{"compound": "C15 NbCo2", "space_group": "Fd-3m", "system": "neutral Co vacancy, 24-atom cell", "method": "GGA-PBE", "remark": "doubtful: the average over energy may be far from the value at the Fermi level itself, and can even change the other way", "density of states N(E) averaged over approximately EF ± 0.4 eV [states/eV per atom]": 1.609}
{"compound": "cubic Li", "space_group": "No. 229", "system": "Y_Li center, site fraction 1/54", "method": "PW91", "density of states N(E) averaged over approximately EF ± 0.4 eV [states/eV per atom]": 0.518}
{"compound": "tetragonal LaC2", "space_group": "I4/mmm", "system": "(110) surface, 13.8 Å film", "method": "GGA-PBEsol", "surface energy [J/m²]": 0.6}
{"compound": "ZrGeO4", "space_group": "Cmmm", "system": "(010) surface, 10.0 Å film", "method": "HSE06@PBE", "ionization potential (IP) [eV]": 8.2}